Computed values

Formula  System  Theory  Remark  Isotropic ¹¹B hyperfine coupling a [MHz]  Axial ¹¹B hyperfine coupling b (A∥ = a + 2b) [MHz]
c-boron nitride  substitutional O impurity at the N site paired with a substitutional C impurity at the N site, charge +1, spin 1/2, about C1 symmetry, nucleus: B with 3 N at 1.53 to 1.54 Å and 1 C at 1.72 Å, 1.72 Å from the atom with the most spin  HSE  in a test radical the isotropic part was over 25% off the all-electron value  21.2  15.9